CsGaTe₂ in I4/mcm, (110) slab by band alignment in G0W0 (on r²SCAN's bands) (remark: about 1.3 eV more on a face of like energy) → ionisation energy by G0W0 3.89 eV, electron affinity by G0W0 at the most stable face 1.64 eV